Computed values

missing oxygen atom in amorphous Sn-Zn oxide with an Sn-to-Zn atomic ratio of 2:1, per-site values, averaged / r²SCAN (remark: a learned potential made the glass; not checked against measurements; the RPA puts such levels lower in energy; some of its traps are shallow in r2SCAN, and may ionise in a larger cell) / transition level ε(2+/0) measured down from the CBM -0.57 eV / EC − ε(+2/0) after any downhill hop in each charge state -0.77 eV / trap depth of ε(+2/0) below the CBM, no hop between the two charge states -0.28 eV
amorphous Ga-Zn oxide (Ga:Zn = 1:1), Zn atom (bonded to 4 O; 2.37 Å from the defect) at interstitial H (charge +1; as a hydroxyl; nearest metals Zn at 2.3 Å, Ga at 2.3 Å, Zn at 2.4 Å, Ga at 2.6 Å and Ga at 2.6 Å) / r²SCAN (remark: not checked against measurements; a learned potential made the glass; without the cell's charged background, about 0.2 eV higher per unit of positive charge; with the core hole its sign may differ) / initial-state Zn 1s core-level shift (CLS) from the mean Zn binding energy in the defect-free film 0.21 eV / initial-state ΔBE(Zn 1s) vs. the same atom without the defect 0.05 eV
the aqueous cleavage of the Si-O bond of SiH2(SiH3)-OH (a cluster model of silicon) by F⁻, 3 further explicit waters, etchant at 1 mol/L, associative path / ωB97M-V/C-PCM//B3LYP-D4 (remark: this method missed its lab check; no saddle was found, so a constrained structure stands in for it; in ωB97M-V/SMD it lies below a neighboring minimum, so is no barrier from that side) / relative Gibbs energy of TS2 (Si-O cleavage and H transfer, 25 °C, separated reactants = 0) 84.1 kJ mol⁻¹
the gas-phase protolysis RuOF4 + CH3CH(CH3)OH → RuO(CH3CH(CH3)O)F3 + HF / ωB97M-V//ωB97X-D3(BJ) (remark: this method missed its lab check on activation energies) / activation enthalpy ΔH‡ at 298 K for the singlet pathway from isolated reactants -16.3 kJ mol⁻¹